crystal & space group & case & functional & remark & result \\
\hline
BaHfBi2O8 & C2/m & - & MACE-MPA-0 (machine-learned potential) & without LO-TO splitting & ω$_{max}$(Γ) 638 cm⁻¹ \\
Ba$_{2}$CoAgC & P4/mmm & - & r2SCAN & - & atomic volume 25 Å³/atom \\
CsHO & Cmc21 & on the lattice of FrHO & HSE06+BSE & - & binding energy E$_{b}$ of the lowest-energy direct exciton 0.727 eV; lowest dipole-allowed exciton energy 4.495 eV; refractive index n at 589 nm with electron-hole interaction 1.761 \\
TiReS$_{2}$Te$_{2}$ & P3m1 & - & HSE06+D3(BJ) & - & lowest optical phonon frequency at Γ (imaginary shown as negative) 31.66 cm⁻¹ \\
PdTe$_{2}$ (palladium ditelluride) & Pa$\bar{3}$ & - & PBEsol & without LO-TO splitting & ω$_{max}$(Γ) 165 cm⁻¹ \\
LaOsSi3 & I4mm & -3% biaxial strain in the (001) plane & PBEsol & - & lowest optical phonon frequency at Γ (imaginary shown as negative) 128.6 cm⁻¹ \\
PdSe$_{2}$F & C222$_{1}$ & - & MS-PBEl & - & atomic volume 19 Å³/atom \\
TlAgNa$_2$Br$_3$Cl$_3$ & P1 & - & r2SCAN & - & average distance between Br and its 4 nearest neighbours 2.869 Å \\
SrZnC2O6 & R-3 & - & HSE06 & - & lowest optical phonon frequency at Γ (imaginary shown as negative) 92.33 cm⁻¹ \\
HfSnSSe$_{3}$ & Cm & - & LDA & - & atomic volume 24 Å³/atom \\
CsNaAu2F8 & Imm2 & - & PET-MAD-S 1.6 (machine-learned potential) & - & atomic volume 17 Å³/atom \\
In$_{3}$GaTeSeS$_{2}$ & Pm & - & LDA & doubtful: it relaxed to a cell whose proportions differ from the given one's by over 8% & CBM effective mass 0.30 m₀ \\
GaAsO$_{4}$ (gallium orthoarsenate) & C222$_{1}$ & - & HSE06 & - & calculated E$_{gap}$ 5.4 eV \\
Pb$_{2}$Hg$_{4}$STe$_{5}$ & P3m1 & keeping the Cd$_{2}$Hg$_{4}$STe$_{5}$ lattice & r2SCAN & without LO-TO splitting & ω$_{max}$(Γ) 194 cm⁻¹ \\
LuTaO$_{4}$ (lutetium tantalate) & P2/c & +2.4% [010] uniaxial strain, lateral dimensions fixed & PET-MAD-S 1.6 (machine-learned potential) & - & lowest optical phonon frequency at Γ (imaginary shown as negative) 83.55 cm⁻¹ \\
Ca2BrF3 & Pn-3m & - & PET-MAD-S 1.6 (machine-learned potential) & - & maximum phonon frequency at Γ (simulation cell) 383.2 cm⁻¹ \\
TaTiRu$_{4}$Rh$_{2}$ & P4/mmm & - & LDA & - & near-Fermi-level density of states (DOS, window half-width ≈ 0.2 eV) 1.022 states/eV per atom \\
CdP$_{4}$ (cadmium tetraphosphide) & P2$_{1}$/c & - & PBEsol & - & G$_{H}$ 29.81 GPa; E$_{Hill}$ 77.58 GPa; Poisson's ratio (Hill) 0.301; polycrystalline longitudinal sound velocity 5.181 km/s; v$_{t}$ (polycrystal) 2.763 km/s \\
AgAlP$_{2}$Se$_{5}$S & P1 & - & r²SCAN+D3(BJ) & - & lowest optical phonon frequency at Γ (imaginary shown as negative) 39.54 cm⁻¹ \\
double perovskite Cs$_{2}$NaScBr$_{6}$ & Fm$\bar{3}$m & - & PBEsol & - & atomic volume 33 Å³/atom \\
ZrNbCGa & P$\bar{3}$m1 & - & PET-MAD-S 1.6 (machine-learned potential) & without LO-TO splitting & ω$_{max}$(Γ) 584 cm⁻¹ \\
MgO$_{2}$ (magnesium peroxide) & Pa$\bar{3}$ & -4.5% equibiaxial strain in (001), other strain components zero & HSE06 & - & average nearest-neighbor distance 1.627 Å; shortest O nearest-neighbour distance 1.442 Å; distance from O to its farthest first-shell neighbor 1.442 Å \\
HfTiSi$_{2}$O$_{8}$ & I$\bar{4}$m2 & - & HSE06 & doubtful: it includes the strain energy of another functional's geometry & ΔE$_{mix}$ vs. I41/amd HfSiO$_{4}$ and I41/amd TiSiO$_{4}$ 17.06 meV per atom \\
MnCo$_{3}$Ni & Cm & - & PBEsol & doubtful & ΔH$_{f}$ 0.0 eV atom⁻¹ \\